Compound, System, Method, Remark, Result
"freestanding Hf0.5Zr0.5O2 membrane with (112) faces and 8 cation layers, derived from the tetragonal P42/nmc polymorph", "indices defined for lattice constants 3.6, 3.6, 5.2 Å, hafnium and zirconium occupying alternate planes, double-sided adsorption with 1 H2O per side in a 37 Å² cell", PBEsol on r2SCAN+rVV10 geometries, not checked against measurements; it may have no barrier to the lower form; only metastable, energy relative to the bulk monoclinic (P21/c) phase and free H2O at 0 K 283.5 meV per cation
free-standing (101) slab of nonpolar orthorhombic (Pbcn) HfO2 with 8 cation layers, "H2O adsorbed on both surfaces at 3 per 41 Å² each, indexed to lattice parameters 4.9, 5.7 and 5.2 Å", LDA on r2SCAN+rVV10 geometries, not checked against measurements, energy relative to the bulk monoclinic (P21/c) phase and free H2O at 0 K 54.9 meV per cation; energy of the crystal that it was cut from relative to the bulk monoclinic (P21/c) phase 184.9 meV per cation
polar o-phase (Pca21) ZrO2 (100) film with 6 layers of metal ions and vacuum on both sides, "polar along c, each face carrying 2 H2O per 26 Å² surface cell", one-shot HSE06 on r2SCAN+rVV10 orbitals and geometries, not checked against measurements, energy relative to the bulk monoclinic (P21/c) phase and free H2O at 0 K 60.1 meV per cation; energy of the crystal that it was cut from relative to the bulk monoclinic (P21/c) phase 62.4 meV per cation